surface reaction CH3CH(CH3)OH(ads) → CH3CH(CH3)O(ads) + H(ads) on Ru(0001) precovered with 1.9 ethylcyclopentadienyl groups per nm², 1.59 nm² of surface per periodic cell | harmonic transition-state theory on optB88-vdW//rev-vdW-DF2 (remark: the same calculation in rev-vdW-DF2 missed its lab check on clean surfaces' barriers; any barrier to entering the layer is left out; may be too fast, as any rise to the separated fragments isn't counted) | log10 of the reaction probability per collision from the gas (300 °C, if the layer doesn't block it) 0.0
loss of one H atom from adsorbed NH3 to the Mo(110) surface, leaving NH2* and H*, at a bromine precoverage of 6.2 atoms per nm², 1.12 nm² of surface per periodic cell | harmonic transition-state theory on optB88-vdW//rev-vdW-DF2 (remark: the same calculation in rev-vdW-DF2 missed its lab check on clean surfaces' barriers; any barrier to entering the layer is left out) | log10 of the reaction probability per collision from the gas (300 °C, if the layer doesn't block it) -1.9